| Compound | Space group | Functional | Remark | Result |
|---|---|---|---|---|
| Cs2TeN2 | R-3m | r2SCAN | - | hole mass (harmonic mean over directions) 1.650 m_e |
| Cu2HgBrCl2I | P1, No. 1 | r2SCAN | - | hole mass (harmonic mean over directions) 1.236 m_e; highest zone-centre vibration of the computed cell 239.3 cm⁻¹; energy of mixing from Cu2HgBr3I and Cu2HgCl3I in the P1 structure -1.067 meV/atom |
| Mg2LaNbO6 | I4/m, No. 87 | PBEsol | doubtful | hole mass (harmonic mean over directions) 1.320 m_e |
| Mg5SSe3Te | R3m, No. 160 | PBEsol | - | hole mass (harmonic mean over directions) 0.476 m_e |
| HfTi2SnC4 | P3m1 | GLLB-SC | - | hole mass (harmonic mean over directions) 0.565 m_e |
| InGa3Al2Sb6 | C222, No. 21 | r2SCAN | - | hole mass (harmonic mean over directions) 0.128 m_e |
| AgYS2 | I41/amd, No. 141 | r²SCAN+D3(BJ) | - | hole mass (harmonic mean over directions) 0.466 m_e |
| MgZnSe2 | Cm, No. 8 | r2SCAN | - | hole mass (harmonic mean over directions) 0.420 m_e; highest zone-centre vibration of the computed cell 303.9 cm⁻¹ |